Computed values

formula & system & method & net spin population on the first reactant's atoms \\
\hline
product adduct in the gas-phase ligand-exchange reaction of WH$_3$Br$_2$ with SiH$_4$ to give WH$_4$Br and SiH$_3$Br & spin multiplicity 2 & ωB97X-D3(BJ) & 0.89 \\
transition state on the gas-phase abstraction pathway from Ga(C$_2$H$_5$)$_3$ + O to Ga(CH$_3$CH)(C$_2$H$_5$)$_2$ + OH & on the triplet surface & ωB97X-D3(BJ) & 1.38 \\
the product complex of the gas-phase abstraction NiCl2 + GeH3 → NiCl + GeH3Cl & doublet & ωB97X-D3(BJ) & 0.98 \\
the reactant complex of the gas-phase abstraction Cu(acac)2 + Cl → Cu(CH3C(O)CHC(CH2)O)(acac) + HCl & triplet; acac: acetylacetonate & ωB97X-D3(BJ) & 1.59 \\
transition structure for gas-phase silyl-group transfer between MoF$_5$ and SiHCl$_3$ to form Mo(SiCl$_3$)F$_4$ and HF & via the spin-doublet route & ωB97X-V & 1.04 \\